DFT results

* Y₃Au₄Ga₇ (C2/m, monoclinic), (201̄) slab: r²SCAN surface formation energy 1.13 J/m^2